La2Na2O10Ti3 in I4/mmm, #139
functional: DFT (r2SCAN)
shear modulus G: 67.4 GPa
Young's modulus: 173 GPa
Poisson's coefficient ν: 0.29
crystallographic density Dx: 4.94 g/cm^3
bulk modulus B: 132 GPa
elastic anisotropy index Aᵁ: 0.62

InMnTa6 in Pm-3, #200
functional: DFT (r2SCAN)
plasma energy: 3.20 eV
Fermi-surface rms average of vF: 3.41 ×10⁵ m/s
ρ0λ product: 18.0 ×10⁻¹⁶ Ω m²
transport spin polarization Pt: 51 %